Calculations on Sc2InGaSe6 (space group P-6m2) with MACE-MPA-0 (machine-learned potential) yield a C44 of 22.33 GPa, a Poisson's ratio (Voigt–Reuss–Hill average) of 0.392, a longitudinal sound velocity vl (polycrystalline) of 3.902 km s⁻¹, a polycrystalline shear wave velocity of 1.646 km s⁻¹ and a Debye temperature ΘD from the average sound velocity of 186.7 K.

Calculations on SnGeO4 (space group I41md) (+3% biaxial strain in the (001) plane) with PBEsol yield a lowest optical phonon frequency at Γ (imaginary shown as negative) of 73.53 cm^-1.

With LDA, we obtain for BiSbSe2Te (space group R3m) (+2.4% biaxial strain parallel to (0001)) a V/N of 28.8 Å³ per atom.

Calculations on a sheet of LaZrBr2 (+3.6% biaxial strain in its plane) with r²SCAN yield a density of electronic states g(E) within roughly 0.2 eV on either side of the Fermi level of 1.071 states/eV per atom, an E_strained − E_unstrained of 17.11 meV/atom and an average in-plane stress σ2D (+ tensile, − compressive) of 2.460 N/m.

Calculations on thallous fluoride (space group Pm-3m) with HSE06@PBE yield a calculated band gap of 1.30 eV.

With LDA, we obtain for PbSc2ZrO6 (space group R32) an electron effective mass of 0.77 m_e.

With PET-OMat-S (machine-learned potential), we obtain for Ba2ZrTiS6 (space group P-3m1) a lowest optical phonon frequency at Γ (imaginary shown as negative) of -145.3 cm^-1.

With WC, we obtain for TiSn3S4Se4 (space group C2/m) a density of electronic states g(E) within roughly 0.4 eV on either side of the Fermi level of 0.315 states/eV per atom.

With PBE+D3(BJ), we obtain for InGa3Te4 (space group P3m1) ([1-100] axis strained uniaxially by -2%) an average strain perpendicular to the loading direction of 0.511 %.

With MACE-MPA-0+D3(BJ) (machine-learned potential), we obtain for alpha-LiFeO2-type lithium indate (+1.5% biaxial strain parallel to (001)) a V/N of 11.1 Å³ per atom.

With PBEsol, we obtain for RbLaTiO4 (space group I4mm) (-2.4% biaxial strain in the (100) plane) an E_strained − E_unstrained of 8.790 meV/atom and a half-trace of the in-plane stress tensor (compression negative) of -3.503 GPa.

Calculations on LiGaAsCl (space group I212121) (+2% biaxial strain in the (010) plane) with PBE (remark: doubtful) yield a lowest optical phonon frequency at Γ (imaginary shown as negative) of 44.47 cm^-1.

With rigid-ion Morse (force field), we obtain for α-lithium metaaluminate (space group R-3m) (-0.5% biaxial strain parallel to (0001)) a lowest optical phonon frequency at Γ (imaginary shown as negative) of 302.4 cm^-1.

With PBE, we obtain for CoNi2Cu3Sn2 (space group Pm) (+3% [100] uniaxial strain, lateral dimensions fixed) a density of electronic states g(E) within roughly 0.2 eV on either side of the Fermi level of 0.620 states/eV per atom.

With PBEsol, we obtain for trigonal strontium digermanide (remark: without LO-TO splitting) an ω_max(Γ) of 221 cm^-1.

With r²SCAN, we obtain for Au2In (space group P63/mmc) (under 10 GPa pressure) a V/N of 17.8 Å³ per atom.